Simulation summary

Q: What does PBE0-D3(BJ)//ωB97X-D3(BJ) give for the NbF5⁺ + NH3 + 2e⁻ channel in electron ionization of gas-phase NbF5(NH3) (remark: not checked against measurements)?
A: The thermochemical threshold energy at 0 K is 14.28 eV.

Task: estimate the r2SCAN-D4//ωB97X-D3(BJ) result for the gas-phase dissociative ionization e⁻ + Ru(CO)3(NCMe) → Ru(CO)2(NCMe)⁺ + CO + 2 e⁻ (NCMe: acetonitrile) (remark: not checked against measurements).
Answer: thermochemical threshold energy at 0 K 8.41 eV